Mg$_2$FeCo$_3$ (No. 166), neutral iron vacancy, 24-atom cell, from the pure elements | PET-OMat-S (machine-learned potential) | defect formation enthalpy ΔH$_f$: 1.07 eV
W3Mo (I4/mmm), neutral Mo vacancy, 32-atom cell, W-rich | r2SCAN | defect formation enthalpy ΔH$_f$: 3.72 eV